Simulation summary

When KLaNb2O6 (P4/mmm) is calculated with SCAN (remark: doubtful: it includes the strain energy of another functional's geometry), the E_form is -2.96 eV per atom.
We ran GGA-PBEsol on BaSrTi2O6 (Cm) (+3% (001) biaxial strain) and found that its longest O–neighbour distance in the first coordination sphere is 2.213 Å and its lattice strain Δd/d0 of the (001) planes is -2.211 %.
We ran GGA-PBE on cubic TaC (remark: without LO-TO splitting) and found that its maximum zone-center phonon frequency (no LO-TO splitting) is 539 cm^-1.
When MoReS2Se2 (P-6m2) is calculated with DFT-LDA, the DOS at EF is 0.733 states/eV per atom and the highest spin magnetic moment among all atomic sites is 0.000 Bohr magnetons.
We ran PBE+D3(BJ) on RbMg2AsSe (I-4m2) (remark: without LO-TO splitting) and found that its maximum zone-center phonon frequency (no LO-TO splitting) is 320 cm^-1.
When Mg2Zn (P-6m2) is calculated with BLYP, the N(E) within ~0.2 eV of EF is 0.373 states/eV per atom.
When NiIn2O4 (I4/mmm) (in the NiY2O4 lattice) is calculated with GGA-PBEsol, the net spin moment is 0.08 μB/atom.
When Pd4GeGa (P-6m2) (on the lattice of Pd4GeSi) is calculated with GGA-PBEsol, the N(E) within ~0.2 eV of EF is 0.431 states/eV per atom.